First-principles data

According to RPA@r²SCAN, RhAuCu4 in Pmmm (remark: doubtful: it includes the strain energy of another functional's geometry) has an E_form of 0.0 eV per atom. According to hybrid DFT (HSE06), Al6AgCo in R-3 (remark: without LO-TO splitting) has a highest Γ-point phonon frequency of 400 cm^-1. At the DFT (PBEsol) level, InAg2F5 in Cmcm (biaxial ε∥ = -1%, (010) plane) shows a reciprocal of the direction-averaged inverse hole effective mass of 3.022 m_e. At the hybrid DFT (HSE06) level, ordered MgZr0.5Ti0.5O3 in P4/mmm (remark: doubtful: it includes the strain energy of another functional's geometry) shows an E_form of -2.6 eV per atom.